Calculated properties

At the HSE06 level, the (Y_Hf + Zr_Hf) complex in monoclinic HfO₂ (charge +1, spin 1, about C1 symmetry, nucleus: Y with 7 O at 2.16 to 2.37 Å, part of the defect, 2.37 Å from the atom with the most spin) (remark: the isotropic part lacks core polarization) shows a principal ⁸⁹Y hyperfine value (smallest in size) of 1.92 MHz, a principal ⁸⁹Y hyperfine value (middle in size) of 2.25 MHz and a principal ⁸⁹Y hyperfine value (largest in size) of 2.70 MHz.

According to HSE06, the (F_O + Hf_Y) complex in cubic O₃Y₂ (Ia3̄, no. 206) (charge -2, spin 1, on the Y site with 6 O at a mean 2.28 Å, about C1 symmetry, nucleus: Y with 5 O at 2.26 to 2.34 Å and 1 F at 2.32 Å, 3.69 Å from the atom with the most spin) (remark: hardly checked against measurements for such a metal; the orbital term is left out, and may be large; the isotropic part lacks core polarization) has a principal ⁸⁹Y hyperfine value (smallest in size) of -9.75 MHz, a principal ⁸⁹Y hyperfine value (middle in size) of -10.2 MHz and a principal ⁸⁹Y hyperfine value (largest in size) of -12.4 MHz.